Computed values

Crystal  Space group  Case  Functional  Result
Au4AgSn3  Pmm2  uniaxially strained by -1% along [001]  r²SCAN  longest Ag–neighbour distance in the first coordination sphere 2.835 angstrom; mean transverse normal strain 0.429 %
KAuF6  R-3  -  LDA  mean high-frequency relative permittivity 2.661; orientationally averaged refractive index in the long-wavelength limit 1.631; optical birefringence (extraordinary minus ordinary) 0.044
NaAlSe2  C2  -  PBEsol  E_f -0.97 eV atom⁻¹
PtCoNi2Si2  P4mm  -  PET-OMat-S (machine-learned potential)  isotropic shear modulus μ (Hill approximation) 69.45 GPa; Hill-averaged Young's modulus 186.8 GPa; elastic constant C11 250.8 GPa; elastic constant C12 177.2 GPa; elastic constant C13 148.7 GPa; elastic constant C33 371.8 GPa